{"compound": "wurtzite GaN", "space_group": "P63mc", "system": "Ge on Ga's site next to Mn on Ga's site, charge +1, spin 2, about C1 symmetry, nucleus: Ga with 4 N at 1.94 to 1.95 Å, 3.16 Å from the atom with the most spin", "method": "DD-PBE0 on HSE06 geometries", "remark": "the isotropic part lacks core polarization", "isotropic ⁶⁹Ga hyperfine coupling a [MHz]": 16.0, "axial ⁶⁹Ga hyperfine coupling b (A∥ = a + 2b) [MHz]": 1.07}